Calculated properties

Crystal	Space group	Functional	Formation energy per atom [eV per atom]
vanadium zinc silicide (V2ZnSi3)	P4/mmm	DFT-r2SCAN	-0.3